First-principles data

We ran r2SCAN+rVV10 on I-43m Li3NbO4 (110)/P31c Ge3N4 (10-10) and found that its work of separation (WoS) is 1.57 J/m^2, its d_min (film–substrate) is 1.77 angstrom and its interface dipole potential is -1.16 eV.
When BaIn6Sn (P4/mmm) is calculated with r²SCAN, the heat of formation is -0.30 eV atom⁻¹.
We ran r2SCAN+rVV10 with HSE06 band edges on the I-42d MgSiAs2 (001)/P63/mmc MoTe2 (0001) heterointerface, fit 2 and found that its valence band offset of the film with respect to the substrate is -0.107 eV and its conduction band offset of the film with respect to the substrate is 0.441 eV.
We ran a dielectric-dependent hybrid+SOC on β-Al1.25Ga0.75O3/β-AlGaO3 on β-Al1.25Ga0.75O3(010) and found that its conduction band offset of the second layer with respect to the first layer is -0.213 eV, its calculated band gap Eg of the first layer is 6.74 eV and its calculated band gap Eg of the second layer is 6.45 eV.
When MgCl2 on WTe2 is calculated with r2SCAN+rVV10 with HSE06 band edges, the conduction band offset of the top layer with respect to the bottom layer is 1.77 eV.
When Sn1 Y2 (Pnma, #62) is calculated with r2SCAN+rVV10, the work of adhesion to Mg(0001) (r2SCAN+rVV10) is 1.60 J/m^2 and the ratio of work of adhesion to work of cohesion for the interface with Mg(0001) (DFT, r2SCAN+rVV10) is 1.131.
When P-3m1 SnS2(0001) on Pnma SrV2O6(100) is calculated with r2SCAN+rVV10, the work of separation (WoS) is 0.120 J/m^2, the d_min (film–substrate) is 3.06 angstrom and the interface dipole potential is 0.0930 eV.
When P6222 NbSi2 (0001) on top of Fm-3m Rb2SnCl6 (111) is calculated with r2SCAN+rVV10 with HSE06 band edges (remark: this method failed a lab check: a barrier's change between two metals on one substrate), the Schottky barrier to the conduction band is 0.235 eV and the Schottky barrier to the valence band is 3.54 eV.